## InGaSe2 in P-6m2
r2SCAN+rVV10 results
calculated max. energy gap near EF: 0.809 eV
calculated highest occupied to lowest unoccupied eigenvalue gap: 0.809 eV

## AgSe3 in Im-3m
DFT (PBE) results
V/N: 21.6 Å3/atom